Relaxed structures from a DFT study of the reaction GeH3* → GeH2* + H* (decomposition of an adsorbed fragment; the group's H moves to a surface Ge atom that is three or more bonds from its site) at the two atoms of one dimer (Ge-GeH3 and Ge-H) on otherwise clean Ge(001)-2×1, strained by −1.5% in its plane

They can include metastable forms and reference structures, such as a clean host or a free molecule. Learned potentials proposed many of the starting structures, and made any amorphous part.

A slab (Ge113H36), relaxed in r2SCAN+rVV10 with the first 64 atoms held:
149
Lattice="15.761 0 0 0 15.761 0 0 0 25" pbc="T T F"
H 1.97 0.81 6
H 5.91 0.81 6
H 9.851 0.81 6
H 13.791 0.81 6
H 1.97 3.13 6
H 5.91 3.13 6
H 9.851 3.13 6
H 13.791 3.13 6
H 1.97 4.751 6
H 5.91 4.751 6
H 9.851 4.751 6
H 13.791 4.751 6
H 1.97 7.07 6
H 5.91 7.07 6
H 9.851 7.07 6
H 13.791 7.07 6
H 1.97 8.691 6
H 5.91 8.691 6
H 9.851 8.691 6
H 13.791 8.691 6
H 1.97 11.01 6
H 5.91 11.01 6
H 9.851 11.01 6
H 13.791 11.01 6
H 1.97 12.631 6
H 5.91 12.631 6
H 9.851 12.631 6
H 13.791 12.631 6
H 1.97 14.951 6
H 5.91 14.951 6
H 9.851 14.951 6
H 13.791 14.951 6
Ge 1.97 1.97 7.013
Ge 5.91 1.97 7.013
Ge 9.851 1.97 7.013
Ge 13.791 1.97 7.013
Ge 1.97 5.91 7.013
Ge 5.91 5.91 7.013
Ge 9.851 5.91 7.013
Ge 13.791 5.91 7.013
Ge 1.97 9.851 7.013
Ge 5.91 9.851 7.013
Ge 9.851 9.851 7.013
Ge 13.791 9.851 7.013
Ge 1.97 13.791 7.013
Ge 5.91 13.791 7.013
Ge 9.851 13.791 7.013
Ge 13.791 13.791 7.013
Ge 0 1.97 8.442
Ge 3.94 1.97 8.442
Ge 7.881 1.97 8.442
Ge 11.821 1.97 8.442
Ge 0 5.91 8.442
Ge 3.94 5.91 8.442
Ge 7.881 5.91 8.442
Ge 11.821 5.91 8.442
Ge 0 9.851 8.442
Ge 3.94 9.851 8.442
Ge 7.881 9.851 8.442
Ge 11.821 9.851 8.442
Ge 0 13.791 8.442
Ge 3.94 13.791 8.442
Ge 7.881 13.791 8.442
Ge 11.821 13.791 8.442
Ge 11.861 7.864 9.846
Ge 11.896 11.835 9.847
Ge 7.824 -0.001 9.878
Ge 15.696 0 9.87
Ge 3.998 3.943 9.876
Ge 7.863 3.94 9.87
Ge 11.853 3.946 9.888
Ge 15.729 3.942 9.872
Ge 3.95 7.873 9.858
Ge 7.834 7.877 9.859
Ge 15.709 7.877 9.867
Ge 3.995 11.829 9.859
Ge 7.866 11.827 9.857
Ge 15.756 11.823 9.865
Ge 3.962 15.758 9.877
Ge 11.814 15.755 9.879
Ge 1.941 0.003 11.208
Ge 1.986 3.943 11.207
Ge 9.855 7.835 11.167
Ge 1.949 7.882 11.212
Ge 2.002 11.824 11.212
Ge 9.894 11.86 11.163
Ge 9.845 3.962 11.255
Ge 9.809 15.733 11.255
Ge 13.751 0.004 11.383
Ge 5.944 3.942 11.396
Ge 13.799 3.951 11.398
Ge 5.883 7.867 11.353
Ge 13.775 7.866 11.378
Ge 5.93 11.846 11.361
Ge 13.824 11.823 11.369
Ge 5.893 15.75 11.408
Ge 9.977 9.848 12.432
Ge 1.962 1.974 12.614
Ge 9.839 1.967 12.633
Ge 1.955 5.91 12.618
Ge 2.001 9.853 12.621
Ge 1.959 13.795 12.618
Ge 9.822 5.936 12.675
Ge 9.778 13.755 12.669
Ge 13.834 9.85 12.826
Ge 5.897 9.851 12.772
Ge 13.79 13.787 12.848
Ge 5.905 1.97 12.872
Ge 13.779 1.971 12.864
Ge 5.901 5.925 12.869
Ge 13.752 5.915 12.888
Ge 5.93 13.779 12.901
Ge 8.068 9.865 13.84
Ge 11.75 9.843 14.095
Ge 0.071 1.84 14.217
Ge 7.954 1.833 14.239
Ge 3.849 2.104 14.22
Ge 11.733 2.117 14.236
Ge 3.849 5.776 14.215
Ge 11.68 5.835 14.245
Ge 0.062 6.051 14.22
Ge 0.101 9.718 14.211
Ge 3.903 9.987 14.221
Ge 3.854 13.658 14.215
Ge 11.725 13.745 14.192
Ge 0.07 13.924 14.224
Ge 7.913 6.02 14.314
Ge 7.956 13.825 14.34
Ge 0.97 3.947 15.02
Ge 2.973 7.888 15.017
Ge 0.99 11.822 15.021
Ge 2.947 15.759 15.021
Ge 10.784 0.039 15.062
Ge 8.897 3.92 15.089
Ge 11.115 7.909 15.412
Ge 8.55 11.635 15.442
Ge 11.043 11.75 15.425
Ge 8.629 8.133 15.46
Ge 0.569 0.005 15.86
Ge 3.35 3.942 15.861
Ge 11.276 3.965 15.872
Ge 0.592 7.887 15.858
Ge 3.373 11.824 15.859
Ge 8.424 15.751 15.899
H 11.659 8.001 16.849
H 11.642 11.724 16.842
Ge 7.865 9.872 17.097
H 6.329 9.844 17.165
H 8.41 9.875 18.535
